Formula	Space group	Case	Functional	Volume [Å³/atom]
ordered Sn0.5Ge0.25Si0.25	Fmm2, no. 42	-1% biaxial strain in the (100) plane	PET-MAD-S 1.6 (machine-learned potential)	29.1